Calculated properties

Q: What does harmonic transition-state theory on RPBE//rev-vdW-DF2 give for the reaction CH2N* → CH2* + N* on Si/Ti-terminated Ti5Si3(0001) (remark: the program warned about an electronic state; an adsorbed atom has sunk below the surface)?
A: The log10 of the backward rate constant in s⁻¹ (300 °C, per site at unit coverages) is -17.9.

Task: estimate the HISS result for an O vacancy with added 2 H near the interface of SiO2 on the polar faces of 4H-SiC (model 3) (depth 0.8 Å in a-SiO2 from interface 1, on Si-face 4H-SiC (0001)) (remark: one site in one model; the carrier is trapped on other atoms nearby; not checked against measurements).
Answer: binding energy (positive if bound) relative to 2 free H atoms (charge -1 before and after) 5.12 eV

Task: estimate the ωB97X-D3(BJ) result for the reactant complex of the gas-phase oxidative addition RhCp(CO) + HBr → RhHCpBr(CO) (S = 0).
Answer: Br-H distance (bond that the reaction breaks) 1.43 Å, Br-H Mayer bond order (bond that the reaction breaks) 0.94, Rh-Br distance (bond that the reaction forms) 2.49 Å, Rh-Br Mayer bond order (bond that the reaction forms) 0.48, Rh-H distance (bond that the reaction forms) 3.16 Å and Rh-H Mayer bond order (bond that the reaction forms) 0.00

Task: estimate the rev-vdW-DF2 result for MoP(PF3)2* decomposition to Mo(PF3)2* + P* over Mo/N-terminated β-Mo2N(001) (remark: this method missed its lab check; the saddle has no imaginary mode on a rigid slab).
Answer: activation barrier from the adsorbed reactant 0.11 eV

Task: estimate the rev-vdW-DF2 + harmonic transition-state theory result for H migration toward the surface in a ferromagnetic Ni(111) slab (outward hop (≤2.15 Å deep → surface) of the weakest-bound H from a 10.5 nm⁻² layer (5 per cell), most stable site to most stable site, other adatoms kept on the surface, no tunneling correction) (remark: not checked against measurements).
Answer: log10 of the rate constant in s⁻¹ (200 °C) 9.8, log10 of the rate constant in s⁻¹ (300 °C) 10.3 and log10 of the rate constant in s⁻¹ (400 °C) 10.7

Q: What does ωB97X-D3(BJ) give for the gas-phase insertion AlCl3 + GeH2 → Al(GeH2Cl)Cl2 (remark: the bond is only partly broken in the product)?
A: The Al-Cl distance (broken bond, in the product) is 2.29 Å, the Al-Cl Mayer bond order (broken bond, in the product) is 0.69, the Al-Ge distance (new bond in the product) is 2.41 Å, the Al-Ge Mayer bond order (new bond in the product) is 0.78, the Ge-Cl distance (new bond in the product) is 2.40 Å and the Ge-Cl Mayer bond order (new bond in the product) is 0.56.

Q: What does optB88-vdW//rev-vdW-DF2 give for Ni(CH2CHCH2)Cp adsorbed on Ni/Si-terminated NiSi(111) precovered with 2.6 Si per nm² (simulation cell of 1.16 nm² in the surface plane) (remark: the same calculation in rev-vdW-DF2 missed its lab check on clean surfaces; it binds differently on the clean surface)?
A: The change in adsorption energy from the clean surface (positive if weaker) is 0.08 eV.

Q: What does transition-state theory on rev-vdW-DF2//r2SCAN+rVV10 give for the reaction Cl* + H* → HCl(g) (recombinative desorption) at two bonded surface atoms (In-Cl and P-H) on otherwise clean InP(111)A with the 2×2 reconstruction (1.80 nm² slab cell) (remark: r2SCAN+rVV10 missed its lab check on barriers; the products lie above the transition state)?
A: The log10 of the rate constant of crossing the barrier in s⁻¹ (400 °C) is 5.6, the log10 of the rate constant of crossing the barrier in s⁻¹ (550 °C) is 7.0 and the log10 of the rate constant of crossing the barrier in s⁻¹ (700 °C) is 7.9.

Q: What does hybrid DFT (HSE06) give for lithium replacing aluminum in AlN (net spin moment: 2 μB for charge 0, 1 μB for charge -1) (remark: such values missed their lab check)?
A: The relaxation energy (charge 0, from the geometry of charge -1) is 0.66 eV, the Huang Rhys factor (charge 0, from the geometry of charge -1) is 10, the effective phonon energy (charge 0, along the 0/-1 configuration coordinate) is 55 meV, the relaxation energy (charge -1, from the geometry of charge 0) is 0.73 eV, the Huang Rhys factor (charge -1, from the geometry of charge 0) is 10 and the effective phonon energy (charge -1, along the 0/-1 configuration coordinate) is 62 meV.

Q: What does r2SCAN+rVV10 give for initially bare diamond(100), with symmetric dimers (2×1), after adsorbing 2.0 Cl per nm² (1.01 nm² cell) (remark: from a provisional projection; r2SCAN+rVV10's magnetism here may be an artefact)?
A: The mean ICOHP of the intact back bonds to C before the modification (surface C bonded to 1 Cl of the added atoms) is -12.84 eV and the mean ICOHP of the intact back bonds to C after the modification (surface C bonded to 1 Cl of the added atoms) is -10.07 eV.

Q: What does BEEF-vdW on rescaled rev-vdW-DF2 geometries give for inward diffusion of O at the N-terminated ε-TaN(10-11) surface (the most weakly bound atom of an adsorbed layer of 4.8 O atoms/nm² (4 per cell), with the others left on the surface, from its most stable site on the surface to that up to 2.15 Å deep) (remark: not checked against measurements; the saddle leads to a state with a displaced host atom; the saddle leads to a state with another adatom moved)?
A: The overall barrier (without zero-point energy) is 3.02 eV.

Q: What does RPBE//rev-vdW-DF2 give for the reaction Ru(tmm)(CO)3* → Ru(tmm)(CO)2* + CO* on Ru(10-15) precovered with 8.9 NH per nm² (1.69 nm² cell, tmm: trimethylenemethane) (remark: the clean surface's value is doubtful)?
A: The energy of the transition state less that on the clean surface, both relative to the gas is 3.50 eV.

Q: What does LC-ωPBE-D3(BJ)/SMD//B3LYP-D4 give for the aqueous oxidation of the Cd-Te bond of Cd(OH)(H2O)2-TeH (a cluster model of CdTe) by H2O2 (3 further explicit waters, etchant at 1 mol/L, multistep oxidation) (remark: this method missed its lab check; a structure keeps a stray imaginary mode; includes the metal's uptake of water; the metal may hold too few waters)?
A: The Gibbs energy of the third intermediate relative to the separated reactants (with the bond whole and a new group other than water on the metal after the oxidant has split, 25 °C) is -174.4 kJ/mol, the Gibbs energy of the fourth transition state relative to the separated reactants (Te-O forms and 2 H transfers, 25 °C) is -167.8 kJ/mol, the Gibbs energy of the fourth intermediate relative to the separated reactants (with the bond whole and a new group other than water on the metal after the oxidant has split, 25 °C) is -174.6 kJ/mol, the Gibbs energy of the fifth transition state relative to the separated reactants (H transfer, 25 °C) is -178.9 kJ/mol, the Gibbs energy of the fifth intermediate relative to the separated reactants (with the bond whole and a new group other than water on the metal after the oxidant has split, 25 °C) is -188.1 kJ/mol and the Gibbs energy of the sixth transition state relative to the separated reactants (2 H transfers, 25 °C) is -171.8 kJ/mol.

Task: estimate the LAK on r2SCAN geometries result for an In atom (bonded to 5 O and 1 H; to 6 O without the defect; 2.25 Å from the defect) at an O vacancy holding one H (charge +1; as H on metal; the missing O was bonded to 2 In and 2 Ga; nearest metals Ga at 1.9 Å, In at 2.1 Å, In at 2.3 Å, Ga at 2.5 Å and Ga at 3.7 Å) in amorphous In-Ga mixed oxide with a molar In-to-Ga ratio of 1:2 (remark: such values missed their lab check, which had only other elements; a learned potential made the glass; the structure isn't a minimum in HSE06).
Answer: quadrupole coupling C_Q of ¹¹⁵In -221 MHz

Q: What does DFT (r2SCAN) give for PtAl2 (Fm-3m) (fluorite-type structure, in compression along [100], other stresses relaxed) (remark: past the first instability in r2SCAN)?
A: The transverse strain (perpendicular to the load and to [010], at 12% compressive strain) is 4.6 %, the transverse strain (perpendicular to the load and to [010], at 14% compressive strain) is 5.3 %, the transverse strain (perpendicular to the load and to [010], at 16% compressive strain) is 6.1 %, the transverse strain (perpendicular to the load and to [010], at 18% compressive strain) is 7.0 %, the transverse strain (perpendicular to the load and to [010], at 20% compressive strain) is 8.0 % and the transverse strain (perpendicular to the load and to [010], at 22% compressive strain) is 8.8 %.

Q: What does PBEsol ΔSCF on r2SCAN+rVV10 geometries give for a surface Hf atom (bonded to 6 O, and to N of the adsorbate; 1.8 Å below the adsorbate-free surface's top heavy atom; one of 2 alike) beside the adsorbed product of the step O-Hf(C5H5)(NMe2)2* + O → O-Hf(C5H5)(NMe2)(NMeCH2)* + OH (earlier: HfCp(NMe2)3 binds at O-H and loses NMe2 as HNMe2) on hydroxylated monoclinic HfO2(-111), with 2.3 terminal OH and 2.3 bridging OH per nm² (coverage 0.76 per nm²) (remark: its lab check passed, but had no case like this; its calibration, in a metal, may not carry over; the product may have lower forms; less sure for a transition metal in a compound)?
A: The core-level Hf 4f7/2 binding energy (from the vacuum level of the adsorbate-free surface, calibrated to one measured line) is 20.89 eV.

Q: What does TASK give for a Si vacancy with added H near the interface of SiO2 on Si0.75Ge0.25(001) strained to Si (3.5 Å into the Si0.75Ge0.25 from interface 1) (remark: one site in one model; one charge is only metastable; the defect moves or rebonds away from this site; the same calculation in HSE06 missed its lab check)?
A: The transition level above valence band of Si0.75Ge0.25 (+1/0) is -0.42 eV.

Q: What does RPBE//rev-vdW-DF2 give for (CH3)2NNH2 adsorbed on Rh(111) precovered with 1.3 hfac per nm² (1.57 nm² cell, hfac: hexafluoroacetylacetonate) (remark: the same calculation in rev-vdW-DF2 missed its lab check on clean surfaces)?
A: The adsorption energy (negative if bound) is -0.83 eV.

Task: estimate the hybrid DFT (HSE06) result for substitutional Ta at the W site in a freestanding 2H-WSe2 monolayer under a compressive biaxial strain of 2% (remark: depends on the cell's size; such values missed their lab check).
Answer: transition level above valence band (+1/0) -0.22 eV, transition level below conduction band (+1/0) 2.37 eV, transition level relative to the vacuum level (+1/0) -5.62 eV, transition level above valence band (0/-1) 0.52 eV, transition level below conduction band (0/-1) 1.63 eV and transition level relative to the vacuum level (0/-1) -4.88 eV

Task: estimate the DFT (r2SCAN) result for an H atom (of a hydroxyl; nearest O at 0.965 and 2.26 Å; its O has Ga at 1.95 Å (which has 5 O), Ga at 2.18 Å (5 O)) at interstitial H (charge -1; as a hydroxyl; nearest metals Ga at 2.6 Å, Ga at 2.7 Å, Ga at 2.8 Å, Ga at 2.9 Å and Ga at 3.0 Å) in amorphous In-Ga mixed oxide with a molar In-to-Ga ratio of 1:5 (remark: such values missed their lab check, which had only other elements; a learned potential made the glass; metals trap two of the electrons, and in HSE06 such forms are almost never as stable as charge +1; includes a lasting rearrangement of the glass).
Answer: quadrupole coupling C_Q of ²H 0.296 MHz and field-gradient asymmetry η 0.04

Task: estimate the r2SCAN+rVV10 on rev-vdW-DF2 geometries result for an ordered monolayer of the carboxylic acid C7H6O2 (R-COOH → RCOO* + ½ H2, R = phenyl) on clean Pd(111) (packing density 5.09 molecules/nm², 2 per supercell) (remark: this kind of calculation missed its lab check; r2SCAN+rVV10's magnetism here may be an artefact; such changes were mostly too negative; without spin, though the layer may be magnetic).
Answer: change in work function on coating -1.56 eV

Q: What does rev-vdW-DF2 give for the band of the antisymmetric Si-O stretch of O bonded to two Si (one mode per cell) at the reacting site after the step O-H* + Si(nPr)(OMe)3 → O-Si(OMe)3* + C3H8 on (101) surface of α-cristobalite SiO2 with 4.9 Q³ silanols/nm² (lateral cell size 1.6 nm²) (remark: such values missed their lab check in r2SCAN+rVV10; the product may have lower forms)?
A: The harmonic wavenumber is 1117 cm-1.

Q: What does HISS + one-dimensional multiphonon theory with HSE06 coupling give for a substitutional boron dopant next to a substitutional gallium dopant in Si (net spin moment: 1 μB for charge -1, 0 μB for charge -2) (remark: the pair isn't bound at some charges; other routes probably dominate; such values missed their lab check badly, and real capture can be far faster)?
A: The direct multiphonon capture cross-section at 300 K (electron capture at charge -1) is 3.5e-19 cm².

Q: What does RPBE-D3//r2SCAN+rVV10 give for MgCp2 adsorbed on fluorinated rutile TiO2(110), with 5.2 terminal F and 5.2 bridging F per nm² (coverage 0.87 per nm², intact) (remark: not checked against measurements; partly dissociated, with a bond stretched by over 18%; the gap nearly closes, so it's sensitive to the cell and method; depends on the slab's thickness; the surface is metastable, as it has a lower form)?
A: The adsorption energy (negative if bound) is -1.70 eV.

Task: estimate the DD-PBE0 on HSE06 geometries result for Ca on Y's site next to a vacancy of O in cubic Y2O3 (Ia-3) (charge 0, spin 1/2, on the Y site with 6 O at a mean 2.28 Å, about C1 symmetry, nucleus: Ca with 5 O at 2.27 to 2.36 Å, part of the defect, 4.22 Å from the atom with the most spin).
Answer: quadrupole coupling eQVzz/h of ⁴³Ca -4.70 MHz and net spin on the atom (in its Voronoi cell) 0.140 electrons

Q: What does harmonic transition-state theory on rev-vdW-DF2 give for the reaction BH3* → BH2* + H* on Mo(321) precovered with 6.3 I per nm² (1.11 nm² cell) (remark: this method missed its lab check on clean surfaces' barriers)?
A: The log10 of the forward rate constant in s⁻¹ (200 °C) is 11.9, the log10 of the forward rate constant in s⁻¹ (300 °C) is 12.1, the log10 of the forward rate constant in s⁻¹ (400 °C) is 12.3 and the log10 of the backward rate constant in s⁻¹ (300 °C, per site at unit coverages) is 7.0.

Task: estimate the TASK on r2SCAN geometries result for SiC (polytype 3C, space group F-43m, dopant Se, C-site dopant occupancy 3.12%, concentration 1.5×10²¹ cm⁻³) (periodic dopants in the neutral charge state, lattice vectors of the r2SCAN-relaxed undoped host, spin-orbit effects omitted) (remark: not checked against measurements).
Answer: Fermi level above the conduction band edge (undoped host with as many electrons in jellium) 1.041 eV

Task: estimate the r2SCAN+rVV10//rev-vdW-DF2 result for the reaction Ir(C2H4)2Cp(g) + 11/8 O2(g) → Ir(s) + 3/4 CpH(g) + 2 C2H4(g) + 5/4 CO2(g) + 1/4 H2O(g) (remark: this method missed its lab check, putting depositions too far uphill).
Answer: electronic reaction energy -5.56 eV, reaction free energy with each gas at 1 bar (200 °C) -7.02 eV, reaction free energy with each gas at 1 bar (300 °C) -7.31 eV and reaction free energy with each gas at 1 bar (400 °C) -7.59 eV

Q: What does DFT (r2SCAN) give for the 24 Zn atoms in amorphous In-Ga-Zn-O (In:Ga:Zn = 5:1:3) (melt-quench model no. 6, without defects) (remark: not checked against measurements; a learned potential made the glass)?
A: The standard deviation over atoms of the initial-state Zn 1s shift is 0.19 eV, the lowest initial-state Zn 1s binding-energy shift (relative to their mean) is -0.41 eV and the highest initial-state Zn 1s binding-energy shift (relative to their mean) is 0.41 eV.

Task: estimate the PBEsol on rescaled r2SCAN geometries result for cleavage on the (111) plane of TaC (Fm-3m) (cut between atomic planes 1.29 Å apart, with C outermost on one side and Ta on the other) (remark: not checked against measurements; may be of another magnetic state).
Answer: rigid work of separation (both faces together, unrelaxed) 10.37 J/m² and peak traction (in rigid separation, estimated at r2SCAN's peak opening) 71.4 GPa

Q: What does RPBE ΔSCF on r2SCAN+rVV10 geometries give for an Al atom (in C2H6Al; bonded to 2 C, and to N and Ti of the surface) of the adsorbed product of the step AlMe3 → AlMe2* + Me* on TiN(100) (clean surface) (surface concentration Γ = 0.86 nm⁻²) (remark: not checked against measurements; the program warned about the relaxation's electronic state; the product may have lower forms)?
A: The core-level Al 2p3/2 binding-energy shift (relative to Al bonded to 3 C in gaseous AlMe3, after adding the adsorbate-free surface's work function) is -4.08 eV.

Q: What does LAK ΔSCF on r2SCAN geometries give for a W atom (bonded to 1 N at 2.08 Å, 1 O at 2.37 Å and 6 W at 2.65 to 3.23 Å; bonded to the added N; in the electrode's outer plane) at N on O's site (1.3 Å outside the electrode's outer plane) in a stack of amorphous HfO2 capacitor with W(110) electrodes and 6.2 excess O atoms per nm² (remark: atoms' shifts narrowly missed their lab check; one small model of the interface; the stack has a lower, rebuilt form)?
A: The core-level W 4f7/2 binding energy (from the Fermi level, calibrated to one measured line) is 31.44 eV and the core-level W 4f binding-energy shift (relative to the mean line inside the electrode without the defect) is 0.29 eV.